## 1T-ZrS2 [P-3m1, trigonal]
r2SCAN+rVV10 results
crystallographic density Dx: 3.76 g/cm^3
energy relative to competing phases: -55 meV/atom
energy of cohesion: 5.84 eV/atom
experiment: density 3.81 g/cm³, cohesive energy 5.98 eV per atom (heats of formation)

## orthorhombic perovskite NdGaO3
HSE results
crystallographic density Dx: 7.53 g/cm^3
energy relative to competing phases: 21 meV/atom
experiment: density 7.561 g/cm³ (perovskite, from unit-cell volume)

## Li3LuO3 [R-3, rhombohedral]
r²SCAN results
crystallographic density Dx: 5.53 g/cm^3
energy relative to competing phases: 39 meV/atom
energy of cohesion: 5.14 eV/atom

## Na2Se2 [P6_3/mmc, hexagonal]
r2SCAN+rVV10 results
crystallographic density Dx: 3.43 g/cm^3
energy relative to competing phases: -12 meV/atom
energy of cohesion: 2.90 eV/atom
experiment: density 3.35 g/cm³ (Li2O2 type)